| crystal | case | method | remark | conduction band energy at the L point with respect to the CBM in the pristine host [eV] | L-valley energy relative to the conduction band edge (doped minus undoped) [eV] |
|---|---|---|---|---|---|
| Bi-doped GaAs (F-43m, 6.9×10²⁰ cm⁻³, 3.12% of As sites substituted) | periodic dopants in the neutral charge state, lattice vectors of the r2SCAN-relaxed undoped host, spin-orbit effects omitted | DFT (r2SCAN) | not checked against measurements | 0.409 | 0.001 |
| Al-doped SiGe (F-43m, 7.3×10²⁰ cm⁻³, 3.12% of Ge sites substituted) | long-range-ordered alloy, regularly spaced neutral dopants, constrained to the pristine r2SCAN cell, no SO coupling | DFT (r2SCAN) | not checked against measurements | 0.421 | 0.025 |
| GaAs (F-43m) with a substitutional zinc concentration of 1.4×10²¹ cm⁻³ (6.25% of the gallium sublattice) | periodic dopants in the neutral charge state, lattice vectors of the r2SCAN-relaxed undoped host, spin-orbit effects omitted | DFT (r2SCAN) | not checked against measurements | 0.411 | -0.009 |
| C-doped SiGe (F-43m, 3.7×10²⁰ cm⁻³, 1.56% of Ge sites substituted) | long-range-ordered alloy, regularly spaced neutral dopants, constrained to the pristine r2SCAN cell, no SO coupling | DFT (r2SCAN) | not checked against measurements | 0.421 | -0.066 |